DFT results

r2SCAN predicts that BaRh6B4(10-10) (P6/mmm) has a surface energy of 1.5 J/m². r2SCAN gives the (110) surface of Ba3Sn2 (P4/mbm) a surface energy of 0.5 J/m². r²SCAN+rVV10 gives Al2SbP(100) (P-4m2) a surface energy of 0.8 J/m². r2SCAN gives the (112) surface of Y2Ni2Ga (Immm) (no spin) a surface energy of 1.3 J/m². r2SCAN predicts that Zr3Ni3C(211) (Fd-3m) (no spin) has a surface energy of 2.1 J/m². r2SCAN predicts that WB4(20-21) (P6_3/mmc) has a surface energy of 3.0 J/m². r²SCAN+U+rVV10 gives ScMoO2(10-1) (C2/c) a surface energy of 1.1 J/m². r2SCAN predicts that CsGaH3(100) (C2/m) has a surface energy of 0.1 J/m². r2SCAN gives La2SnTe(101) (I4_1/amd) a surface energy of 0.7 J/m². r2SCAN predicts that MnSi2(101) (P4/mmm) (no spin) has a surface energy of 1.9 J/m². PBEsol predicts that Ti4Hg2N(331) (Fd-3m) has a surface energy of 1.6 J/m². r2SCAN predicts that Ti5Si3C(21-32) (P6_3/mcm) has a surface energy of 2.4 J/m². r2SCAN gives the (110) surface of Sn5Te6 (C2/m) a surface energy of 0.2 J/m². r2SCAN predicts that Pb4Zr3TiO12(010) (Pm) has a surface energy of 1.2 J/m². r2SCAN gives the (0001) surface of Hf6Al7 (R-3m) a surface energy of 1.7 J/m². r2SCAN gives Mn3Fe9Co(03-2) (P1) a surface energy of 2.5 J/m².